First-principles data

Within r2SCAN ΔSCF, an In atom (neighbours O at 2.04, 2.08, 2.11, 2.14 and 2.19 Å; nearest metal Ga at 2.93 Å; 3.88 Å from the defect) at an O vacancy (charge +2; the missing O was bonded to 1 In and 2 Ga; nearest metals In at 2.1 Å, Ga at 2.6 Å, Ga at 2.7 Å, Ga at 2.8 Å and Zn at 3.0 Å) in amorphous-phase InGaZnO<sub>4</sub> (remark: not checked against measurements; a learned potential made the glass; includes a lasting rearrangement of the glass; without the cell's charged background, about 0.2 eV higher per unit of positive charge) is found to have a XPS chemical shift ΔE<sub>b</sub> of the In 3d level relative to its mean in the defect-free film of -0.17 eV.